Calculated properties

MgGeN₂ (magnesium germanium nitride) [R3m], under uniaxial strain of +0.5% in the [0001] direction; r2SCAN; average strain perpendicular to the loading direction -0.078 %
AlB3N4 [P-4m2], +1.5% uniaxial strain along [110]; r2SCAN; average strain perpendicular to the loading direction -0.344 %
CdS (cadmium sulfide) [P4₂/mnm], under uniaxial strain of -1.2% in the [110] direction; r2SCAN; average strain perpendicular to the loading direction 0.384 %
1T-niobium ditelluride [P3̄m1], under uniaxial strain of +1.5% in the [112̄0] direction; r2SCAN+D3(BJ); average strain perpendicular to the loading direction -0.389 %
RbMgAgTe₂ [I4̄m2], under uniaxial strain of -1% in the [001] direction; r2SCAN; average strain perpendicular to the loading direction 0.206 %
Ba₃CaSe₄ [P4/mmm], under uniaxial strain of -3% in the [110] direction; r2SCAN; average strain perpendicular to the loading direction 0.437 %
In3AlPAs3 [R3m], -3% uniaxial strain along [1-100]; HSE06; average strain perpendicular to the loading direction 0.816 %
Au4Si [I-42m], -3% uniaxial strain along [110]; r2SCAN; average strain perpendicular to the loading direction 1.269 %